Computed values

OsSi [Pm-3m] / PBEsol + non-self-consistent spin-orbit coupling on rescaled r²SCAN geometries (remark: not checked against measurements) / bulk ballistic conductance per area at 300 K (along [10-1]): 0.342 ×10¹⁵ S/m²
hydroxylated monoclinic HfO2(-111) (2.3 terminal and 2.3 bridging OH per nm²) with OH replaced by F at 3.1 per nm², recoil ejection of F from the surface, F atom 1.11 Å below the topmost atom, with 2 F-Hf bonds to the surface, 8.337 eV recoil along the outward surface normal, 1.31 nm² cell, 0 K, single trajectory / r²SCAN molecular dynamics (remark: the fragment may still share charge with the slab where its flight was stopped) / force pulling the F back (at 5.99 fs): 3.34 eV/Å / force pulling the F back (at 12.68 fs): 3.23 eV/Å / force pulling the F back (at 19.1 fs): 2.44 eV/Å / force pulling the F back (at 27.88 fs): 1.59 eV/Å / force pulling the F back (at 36.88 fs): 1.11 eV/Å / force pulling the F back (at 47.38 fs): 0.66 eV/Å
HfF4(100) slab, ligand transfer F* + HI → I* + HF, which hands I to a top Hf atom (originally bonded to 6 F), periodic surface cell, 1.52 nm² in area / r²SCAN+rVV10 / Bader charge of the reacting Hf atom at the transition state: 2.87 e / Bader charge of the reacting F atom at the transition state: -0.70 e / Bader charge of the reacting H atom at the transition state: 0.35 e / Bader charge of the reacting I atom at the transition state: -0.25 e
GaP, vacancy-H pair (v_Ga–H_i), charge -1, spin 1/2, about Cs symmetry, nucleus: Ga with 4 P at 2.35 to 2.38 Å, 2.35 Å from the atom with the most spin / PBEsol on HSE06 geometries (remark: the isotropic part lacks core polarization) / isotropic ⁶⁹Ga hyperfine coupling a: -31.3 MHz / axial ⁶⁹Ga hyperfine coupling b (A∥ = a + 2b): -1.04 MHz